Calculated properties

ωB97X-D3(BJ) run on gaseous RhH(SiH3)(hfac)(CO)2, hfac: hexafluoroacetylacetonate finished: molecular dipole moment = 2.21 D
PBEsol run on Hf2Ag (I4/mmm), r2SCAN structure finished: vF (Fermi-surface average) = 5.21 ×10⁵ m/s
ωB97M-V//r2SCAN+rVV10 run on fluorine-passivated α-Al2O3(0001) with 10.2 fluorine atoms per nm², reaction Al(hfac)3* → Al vacancy + Al(hfac)3(g) at a top Al atom (originally bonded to 3 F and 3 O), for a reconstructed variant of the surface, lateral cell area 1.37 nm² (remark: not checked against measurements; a state may be metastable; crowded by its periodic images; the starting site has a lower form; the surface has many rebuilt forms, and lower ones may exist) finished: energy required for desorption of the etch product = 3.52 eV
r²SCAN run on asymmetric 52.2° grain boundary (3 -4 0)/(2 -11 10) (Σ75) in CsCl-type OsAl (remark: not checked against measurements) finished: grain boundary energy = 1.62 J/m2
LAK on r2SCAN geometries run on amorphous InGaZnO_x (In/Ga/Zn molar ratio 1/1/2), H atom (neighbours Zn at 1.83 Å (which has 3 O), In at 1.88 Å (5 O); nearest O at 2.58 and 2.62 Å) at an O vacancy holding one H (charge 0; as H on metal; the missing O was bonded to 2 In and 2 Zn; nearest metals In at 1.9 Å, Zn at 2.0 Å, Zn at 2.2 Å, In at 2.7 Å and Zn at 3.5 Å) (remark: a learned potential made the glass; this form is never the stable one in HSE06) finished: local s spin magnetization inside the PAW sphere = 0.016 electrons
DD-PBE0 on HSE06 geometries run on 4H-SiC (#186), native C interstitial, 4H polytype, charge -1, spin 1/2, about Cs symmetry, nucleus: Si with 4 C at 1.78 to 1.90 Å, 2.53 Å from the atom with the most spin, mean of 2 alike finished: integrated spin magnetization in the atom's Voronoi volume = 0.035 electrons
r2SCAN+rVV10 run on 180° wall between polar domains on the (11-20) plane of wurtzite Al0.917Y0.083N, armchair-type inversion domain boundary, one disorder realization with 240 sites finished: monodomain lattice parameter a = 3.161 Å, unit-cell parameter c in the single-domain state = 5.036 Å
RPBE//rev-vdW-DF2 run on SiH2Cl2 adsorbed on Mo(110) (remark: the same calculation in rev-vdW-DF2 missed its lab check on binding energies; some starts fell apart, so it may be short-lived) finished: harmonic-oscillator adsorption free energy at 10 Pa, 200 °C = -0.44 eV, harmonic-oscillator adsorption free energy at 10 Pa, 300 °C = -0.19 eV, harmonic-oscillator adsorption free energy at 10 Pa, 400 °C = 0.07 eV
ωB97M-V/C-PCM//B3LYP-D4 run on oxidative attack by aqueous H2SO5 on the Ge–H bond of the Ge model cluster GeH(GeH3)2-H, 3 extra explicit H2O, preassociated etchant at 1 mol/L, concerted oxidation (remark: this method missed its lab check) finished: relative Gibbs energy of the pre-reactive complex (25 °C, separated reactants as zero) = 38.0 kJ/mol, G(product complex) − G(separated reactants) at 25 °C = -359.9 kJ/mol
r²SCAN run on Al3Sc (Pm-3m), La on Sc's site, rich limits set by the pure elements or spontaneous vacancies, ignoring other compounds (remark: not checked against measurements) finished: dissolution energy of La from bulk La (Al-rich) = -0.60 eV, dissolution energy of La from bulk La (Sc-rich) = 1.37 eV
r²SCAN run on In-Ga-O in the amorphous phase (In:Ga at. ratio 1:5), O atom (bonded to 2 In and 1 Ga; 1.73 Å from the defect) at interstitial H (charge +1; as a hydroxyl; nearest metals Ga at 2.3 Å, Ga at 2.4 Å, Ga at 2.5 Å, In at 3.1 Å and In at 3.2 Å) (remark: such values missed their lab check; a learned potential made the glass) finished: ¹⁷O NMR quadrupolar coupling parameter C_Q = -4.37 MHz, quadrupole asymmetry parameter η = 0.62
harmonic transition-state theory on rev-vdW-DF2 run on the reaction MoCl* → Mo* + Cl* on Si-terminated Mo5Si3(110) (remark: this method missed its lab check on barriers) finished: log10(kf/s⁻¹) at 200 °C = -3.2, log10(kf/s⁻¹) at 300 °C = -0.5, log10(kf/s⁻¹) at 400 °C = 1.4, 300 °C reverse rate constant per site at unit coverages, log10(k/s⁻¹) = 5.3
rev-vdW-DF2 on r2SCAN+rVV10 geometries run on PSG with a 1:8 P:Si atomic ratio (modeled as Si32P4O74), one He atom, lowest-energy solute site in one amorphous cell, centred 3.04 Å from the nearest atom of the solute-free host, minimum solute–host separation r(He–O) = 3.05 Å (remark: not checked against measurements; the glass is a bond-switching model) finished: dissolution energy (referenced to the free gas, negative if favorable) = -0.06 eV
transition-state theory on rev-vdW-DF2//r2SCAN+rVV10 run on clean ruthenium (0001) surface, reaction Ru(PhEt)(Et-chd) → Ru(PhEt)* + Et-chd* (Ru(PhEt)(Et-chd) = (1-ethyl-1,4-cyclohexadiene)(ethylbenzene)ruthenium) at a full inhibitor layer of acetic acid (bound by AcOH → C2H3O2* + ½ H2; 7.6 per nm²), 1.57 nm² supercell, gas pressure 10 Pa (remark: not checked against measurements; a structure isn't fully relaxed; a surface atom is drawn up, over an unknown barrier; from a constrained structure, not a true saddle; its electronic state is in doubt; the final products' energy is unknown; with estimated vibrations) finished: common logarithm of the net per-site reaction rate in s⁻¹ at 150 °C, competition from other reactions ignored = -71.9, common logarithm of the net per-site reaction rate in s⁻¹ at 250 °C, competition from other reactions ignored = -58.3, common logarithm of the net per-site reaction rate in s⁻¹ at 350 °C, competition from other reactions ignored = -48.9
ωB97M-V//ωB97X-D3(BJ) run on gas-phase dissociation MoO(NMe2)⁺ → Mo(NMe2) + O⁺ (remark: not checked against measurements) finished: E_diss at 0 K = 13.23 eV
ωB97M(2)//PBE0-D3(BJ) run on gas-phase reaction AlH2(iBu) → AlH + isobutane (remark: not checked against measurements) finished: reaction enthalpy at 298 K = 101.7 kJ/mol